Relaxed structures from a DFT study of B on Mg's site next to a vacancy of Mg in MgO (Fm-3m)

They can include metastable forms, forms that only their symmetry keeps from distorting, and reference structures, such as a clean host or a free molecule. Many lattices were held, and may come from another functional. Learned potentials proposed many of the starting structures, and made any amorphous part.

A supercell with the defect (1 B, 37 Mg and 39 O atoms, charge -1), relaxed in r2SCAN:
77
Lattice="-6.3057 4.2038 -6.3057 4.2038 6.3057 -6.3057 6.3057 -4.2038 -6.3057" pbc="T T T"
Mg 6.229 4.125 -14.719
Mg 2.192 4.226 -14.713
O 4.199 4.337 -14.705
O 2.111 6.308 -14.705
Mg 6.232 2.096 -12.65
Mg -0.006 8.461 -12.657
Mg 2.173 2.03 -12.604
O 0.024 2.105 -12.626
O 8.393 2.105 -12.583
Mg 4.21 4.143 -12.649
Mg 0.041 4.181 -12.637
O 2.12 4.162 -12.635
O 6.3 4.244 -12.567
O 0.02 6.264 -12.617
Mg 2.099 6.31 -12.603
O 4.201 2.1 -12.454
O -2.118 6.292 -10.669
Mg -2.011 4.237 -10.612
O -0.021 0.023 -10.504
Mg 2.085 -0.01 -10.477
O 4.219 -0.023 -10.472
Mg 6.296 -0.004 -10.51
O 8.411 -0.012 -10.503
O -2.111 2.136 -10.515
Mg 0.004 2.097 -10.512
O 2.09 2.126 -10.472
Mg 4.212 2.101 -10.466
O 6.327 2.072 -10.497
Mg 8.415 2.101 -10.521
O -0.004 4.201 -10.501
Mg 2.123 4.208 -10.507
O 4.237 4.247 -10.489
Mg -0.057 6.317 -10.471
O 2.095 6.304 -10.541
Mg -2.084 8.36 -10.465
O -0.01 8.39 -10.498
Mg 6.311 4.166 -10.436
Mg 4.181 6.319 -10.442
B -3.579 4.833 -8.901
O -2.404 4.24 -8.462
O -4.165 6.01 -8.463
Mg 6.296 -2.182 -8.413
O 4.187 -2.091 -8.405
O 6.371 -0.063 -8.41
Mg -0.016 0.032 -8.416
O 2.091 0.024 -8.42
Mg 4.203 -0.032 -8.418
Mg -2.192 2.098 -8.412
Mg 2.102 2.128 -8.418
O 4.205 2.068 -8.405
Mg 6.321 2.06 -8.397
O -0.063 2.158 -8.408
O 6.297 4.056 -8.404
O 2.107 4.187 -8.407
Mg 0.025 4.276 -8.408
Mg 4.267 4.273 -8.401
O 0.104 6.291 -8.402
Mg 2.088 6.309 -8.4
O 4.068 6.309 -8.405
Mg 2.092 0 -6.417
Mg 4.234 2.121 -6.354
Mg 4.192 -2.128 -6.317
O 0.035 0.027 -6.256
O 4.186 -0.025 -6.331
O -2.112 2.129 -6.32
Mg -0.033 2.121 -6.317
O 2.079 2.092 -6.332
Mg -6.246 4.204 -6.343
O -0.036 4.202 -6.333
Mg 2.116 4.241 -6.333
O 4.201 4.215 -6.318
Mg -2.175 4.27 -6.299
O -4.205 4.202 -6.161
Mg 2.135 2.193 -4.308
Mg -2.131 2.101 -4.204
O 0.024 2.102 -4.209
O 2.23 0.132 -3.876

A supercell with the defect (1 B, 37 Mg and 39 O atoms, charge -1), relaxed in HSE06:
77
Lattice="-6.3057 4.2038 -6.3057 4.2038 6.3057 -6.3057 6.3057 -4.2038 -6.3057" pbc="T T T"
Mg 6.228 4.124 -14.719
Mg 2.192 4.229 -14.713
O 4.199 4.337 -14.705
O 2.111 6.309 -14.705
Mg -0.005 8.462 -12.657
Mg 2.174 2.029 -12.604
O 0.024 2.105 -12.626
Mg 6.232 2.095 -12.65
O 8.392 2.105 -12.582
Mg 4.21 4.143 -12.648
Mg 0.042 4.18 -12.637
O 2.121 4.161 -12.636
O 6.3 4.245 -12.566
O 0.02 6.263 -12.617
Mg 2.099 6.31 -12.603
O 4.202 2.101 -12.452
O -2.118 6.291 -10.67
Mg -2.01 4.237 -10.613
O -0.023 0.023 -10.504
Mg 2.085 -0.011 -10.476
O 4.219 -0.024 -10.471
Mg 6.296 -0.004 -10.511
O 8.411 -0.012 -10.502
O -2.112 2.138 -10.515
Mg 0.004 2.097 -10.512
O 2.089 2.127 -10.471
Mg 4.212 2.1 -10.466
O 6.328 2.071 -10.497
Mg 8.415 2.101 -10.522
O -0.004 4.201 -10.5
Mg 2.123 4.208 -10.508
O 4.238 4.249 -10.489
Mg -0.057 6.316 -10.472
O 2.094 6.304 -10.542
Mg -2.084 8.36 -10.465
O -0.011 8.388 -10.497
Mg 6.311 4.164 -10.436
Mg 4.178 6.32 -10.442
B -3.578 4.833 -8.905
O -2.409 4.242 -8.461
O -4.163 6.005 -8.463
Mg 6.297 -2.183 -8.413
O 4.187 -2.09 -8.405
O 6.373 -0.063 -8.41
Mg -0.016 0.032 -8.416
O 2.09 0.024 -8.422
Mg 4.203 -0.032 -8.418
Mg -2.193 2.099 -8.412
Mg 2.102 2.129 -8.418
O 4.205 2.067 -8.405
Mg 6.321 2.059 -8.397
O -0.064 2.159 -8.409
O 6.296 4.054 -8.404
O 2.107 4.186 -8.407
Mg 0.029 4.275 -8.408
Mg 4.267 4.274 -8.401
O 0.105 6.291 -8.402
Mg 2.087 6.31 -8.4
O 4.065 6.309 -8.404
Mg 2.092 0 -6.422
Mg 4.234 2.122 -6.355
Mg 4.192 -2.128 -6.318
O 0.036 0.028 -6.255
O 4.184 -0.025 -6.332
O -2.112 2.129 -6.32
Mg -0.034 2.121 -6.317
O 2.078 2.091 -6.333
Mg -6.246 4.205 -6.343
O -0.036 4.202 -6.334
Mg 2.117 4.241 -6.333
O 4.201 4.216 -6.318
Mg -2.177 4.27 -6.298
O -4.206 4.202 -6.157
Mg 2.135 2.193 -4.309
Mg -2.131 2.101 -4.204
O 0.024 2.102 -4.21
O 2.232 0.135 -3.869

A supercell with the defect (1 B, 37 Mg and 39 O atoms, charge -1), relaxed in PBEsol:
77
Lattice="-6.3057 4.2038 -6.3057 4.2038 6.3057 -6.3057 6.3057 -4.2038 -6.3057" pbc="T T T"
Mg 6.23 4.127 -14.718
Mg 2.19 4.22 -14.713
O 4.199 4.332 -14.705
O 2.111 6.307 -14.705
Mg -0.005 8.46 -12.657
Mg 2.173 2.032 -12.607
O 0.024 2.106 -12.626
Mg 6.233 2.098 -12.65
O 8.393 2.105 -12.583
Mg 4.21 4.144 -12.649
Mg 0.039 4.182 -12.635
O 2.119 4.162 -12.635
O 6.302 4.245 -12.565
O 0.019 6.266 -12.615
Mg 2.1 6.309 -12.603
O 4.202 2.101 -12.46
O -2.121 6.289 -10.661
Mg -2.011 4.236 -10.609
O -0.021 0.021 -10.506
Mg 2.087 -0.01 -10.479
O 4.219 -0.022 -10.474
Mg 6.295 -0.002 -10.513
O 8.409 -0.011 -10.503
O -2.109 2.138 -10.515
Mg 0.005 2.096 -10.513
O 2.09 2.125 -10.474
Mg 4.212 2.102 -10.468
O 6.327 2.073 -10.499
Mg 8.415 2.101 -10.52
O -0.002 4.201 -10.501
Mg 2.123 4.208 -10.508
O 4.237 4.247 -10.492
Mg -0.057 6.317 -10.471
O 2.094 6.304 -10.541
Mg -2.084 8.361 -10.465
O -0.009 8.391 -10.5
Mg 6.311 4.17 -10.437
B -3.582 4.829 -8.897
O -2.4 4.24 -8.458
O -4.166 6.013 -8.459
Mg 6.297 -2.18 -8.413
O 4.187 -2.091 -8.406
O 6.37 -0.063 -8.41
Mg -0.015 0.031 -8.415
O 2.091 0.022 -8.42
Mg 4.203 -0.03 -8.418
Mg -2.19 2.099 -8.412
Mg 2.101 2.128 -8.418
O 4.205 2.069 -8.405
Mg 6.321 2.059 -8.398
O -0.063 2.158 -8.409
O 6.297 4.06 -8.404
O 2.107 4.186 -8.408
Mg 0.02 4.275 -8.408
Mg 4.266 4.271 -8.401
O 0.1 6.292 -8.402
Mg 2.087 6.308 -8.402
O 4.072 6.309 -8.404
Mg 2.094 0 -6.412
Mg 4.232 2.121 -6.353
Mg 4.194 -2.128 -6.318
O 0.035 0.025 -6.254
O 4.186 -0.023 -6.331
O -2.11 2.129 -6.32
Mg -0.033 2.12 -6.316
O 2.079 2.091 -6.331
Mg -6.246 4.204 -6.344
O -0.035 4.202 -6.333
Mg 2.115 4.24 -6.332
O 4.2 4.214 -6.315
Mg -2.173 4.27 -6.301
O -4.205 4.202 -6.169
Mg 2.133 2.192 -4.305
Mg -2.129 2.1 -4.205
O 0.025 2.102 -4.21
Mg -0.02 0.013 -4.136
O 2.223 0.125 -3.871

A supercell with the defect (1 B, 37 Mg and 39 O atoms, charge -1), relaxed in RPBE:
77
Lattice="-6.3057 4.2038 -6.3057 4.2038 6.3057 -6.3057 6.3057 -4.2038 -6.3057" pbc="T T T"
Mg 6.231 4.129 -14.717
Mg 2.19 4.209 -14.713
O 4.199 4.319 -14.705
O 2.111 6.305 -14.705
Mg 6.234 2.1 -12.651
Mg -0.006 8.459 -12.656
Mg 2.172 2.033 -12.61
O 0.024 2.106 -12.626
O 8.392 2.106 -12.584
Mg 4.21 4.144 -12.65
Mg 0.038 4.184 -12.634
O 2.118 4.161 -12.635
O 6.303 4.247 -12.562
O 0.018 6.268 -12.613
Mg 2.101 6.307 -12.604
O 4.203 2.102 -12.473
Mg -2.01 4.236 -10.607
O -2.12 6.29 -10.65
O -0.02 0.019 -10.507
Mg 2.088 -0.011 -10.483
O 4.218 -0.021 -10.477
Mg 6.295 -0.002 -10.514
O 8.407 -0.01 -10.503
O -2.108 2.138 -10.514
Mg 0.006 2.095 -10.514
O 2.091 2.123 -10.477
Mg 4.211 2.104 -10.473
O 6.326 2.075 -10.5
Mg 8.414 2.101 -10.518
O -0.001 4.201 -10.501
Mg 2.122 4.208 -10.508
O 4.236 4.245 -10.494
Mg -0.058 6.318 -10.468
O 2.094 6.304 -10.539
Mg -2.085 8.36 -10.464
O -0.008 8.392 -10.502
Mg 6.311 4.174 -10.437
B -3.573 4.837 -8.896
O -2.386 4.25 -8.458
O -4.157 6.026 -8.459
Mg 6.296 -2.18 -8.413
O 4.186 -2.091 -8.406
O 6.369 -0.064 -8.41
Mg -0.014 0.026 -8.413
O 2.091 0.02 -8.419
Mg 4.203 -0.029 -8.419
Mg -2.188 2.099 -8.411
Mg 2.099 2.126 -8.418
O 4.204 2.072 -8.405
Mg 6.32 2.061 -8.398
O -0.063 2.157 -8.409
O 6.298 4.069 -8.402
O 2.106 4.186 -8.408
Mg 0.009 4.276 -8.408
Mg 4.265 4.269 -8.4
O 0.088 6.293 -8.402
Mg 2.085 6.307 -8.402
O 4.079 6.308 -8.403
Mg 2.095 0 -6.405
Mg 4.195 -2.128 -6.317
O 0.035 0.022 -6.253
O 4.187 -0.021 -6.329
O -2.109 2.129 -6.321
Mg -0.032 2.118 -6.316
O 2.079 2.089 -6.33
Mg 4.231 2.122 -6.349
Mg -6.248 4.202 -6.345
O -0.036 4.201 -6.333
Mg 2.111 4.239 -6.332
O 4.198 4.212 -6.312
Mg -2.172 4.27 -6.304
O -4.205 4.201 -6.18
Mg 2.132 2.192 -4.303
Mg -2.128 2.099 -4.206
O 0.025 2.101 -4.209
Mg -0.017 0.012 -4.135
O 2.221 0.122 -3.87
